1. Ge31P (I-43m): DFT-PBEsol unit cell dimension a 11.38 Å
2. GaInPSb (R3m, #160): DFT-PBE unit cell dimension a 4.286 Å, unit-cell parameter c 21.43 Å